r²SCAN run on amorphous InGaZnO4, O atom (bonded to 1 In, 1 Ga and 3 Zn; 3.32 Å from the defect) at an O vacancy holding one H (charge -1; as H on metal; the missing O was bonded to 1 Ga and 3 Zn; nearest metals Zn at 1.8 Å, Zn at 1.9 Å, Zn at 2.0 Å, Ga at 3.0 Å and In at 3.3 Å) (remark: not checked against measurements; a learned potential made the glass; it may ionize in a larger cell; metals trap two of the electrons, and in HSE06 such forms are almost never as stable as charge +1; without the cell's charged background, about 0.2 eV higher per unit of positive charge; with the core hole its sign may differ) finished: initial-state contribution to the O 1s binding energy shift from the average over O atoms in the defect-free film = -0.20 eV, initial-state chemical shift of the O 1s XPS binding energy from the same atom's defect-free value = -0.42 eV